Task: estimate the DFT (LDA) result for cobalt aluminide in No. 25 (initialized in orthorhombic Pmm2) (remark: doubtful: it includes the strain energy of another functional's geometry).
Answer: formation energy -0.3 eV/atom
As measured, CoAl (ξ) has a formation enthalpy of -110 kJ/mol, or -0.572 eV/atom.

Q: What does PET-MAD-S 1.6 (machine-learned potential) give for Sn2GeSi in R3m?
A: The volume is 28 Å³/atom.

Task: estimate the DFT (r2SCAN) result for Nb1 Si5 Ta1 W2 in No. 8.
Answer: formation energy -0.2 eV/atom

Q: What does PBE+U give for KBiMnO4 in Pna21?
A: The volume is 19 Å³/atom.

Task: estimate the revTPSS result for ordered Zr0.5Ti0.5N in No. 166 (remark: doubtful: it includes the strain energy of another functional's geometry).
Answer: formation energy -1.8 eV/atom

Task: estimate the GW (G₀W₀@PBE) result for Cl2 F1 Li3 in No. 139.
Answer: calculated smallest direct gap 9.281 eV

Q: What does DFT-PBE give for Au1 Li1 O1 in No. 70 (at 20 GPa)?
A: The lattice constant a is 7.687 Å, the lattice constant b is 7.417 Å, the lattice constant c is 9.223 Å, the density is 11.11 g/cm³, the mean distance to the nearest neighbour is 1.942 Å and the shortest distance from Au to its first shell of neighbours is 2.077 Å.

Q: What does DFT-PBE give for Rb4ZrPtBr12 in P-3m1?
A: The mean electron effective mass is 1.05 m_e.